TiTaCu (space group P4/nmm), neutral C interstitial, 24-atom cell, from the pure elements | r2SCAN | energy of formation: -1.2 eV
HfSbTe (space group #71) | r2SCAN+rVV10 | near-Fermi-level density of states (DOS, window half-width ≈ 0.2 eV): 0.170 states/eV per atom
Pd$_{2}$Pt$_{5}$Y (space group #55), Au-for-Pd substitution (AuPd), substitution level 1/8 | mBEEF | near-Fermi-level density of states (DOS, window half-width ≈ 0.4 eV): 0.966 states/eV per atom
Mg$_{5}$Ta$_{4}$ (space group #139) | r2SCAN | B$_{0}$: 83 GPa
Ir$_{3}$Ru (space group #139), Co-for-Ir substitution (CoIr) (site 2 of 2), substitution level 1/24 | r2SCAN+rVV10 | near-Fermi-level density of states (DOS, window half-width ≈ 0.4 eV): 0.845 states/eV per atom | spin polarisation of the electronic states near the Fermi level: -1.84 % | total spin moment per cell: 2.264 μ_B | largest local spin magnetic moment μ$_{spin}$: 1.893 μ_B
YNiIn (space group P-62m) | PET-OMat-S (machine-learned potential) | V/N: 20 Å³/atom
ordered Hf$_{0.8}$Zr$_{0.2}$SSe (space group #8), two-dimensional structure, layer number N = 1 | mBEEF (remark: doubtful) | electron affinity (EA): 5.2 eV
ordered SrS$_{0.25}$Se$_{0.75}$ (space group #13), neutral Sr vacancy defect (VSr) (next to 2 S and 4 Se), 32-site supercell, all Δμ = 0 relative to the elemental phases | r2SCAN | energy of formation: 7.7 eV
Ag$_{4}$Cu$_{3}$ (space group #12), (1 0 0) slab, slab thickness = 9.4 Å | r2SCAN | near-Fermi-level density of states (DOS, window half-width ≈ 0.2 eV): 0.293 states/eV per atom
LiSr4Bi3O12 (space group Im-3m) | mBJ | m$_{h}$* (harmonic average over directions): 1.300 mₑ
Nb$_{2}$PtS$_{4}$Se$_{2}$ (space group #12) | r2SCAN | near-Fermi-level density of states (DOS, window half-width ≈ 0.4 eV): 0.153 states/eV per atom
MgZn3O4 (space group Cmcm) | r2SCAN+rVV10 | formation energy: -1.9 eV atom⁻¹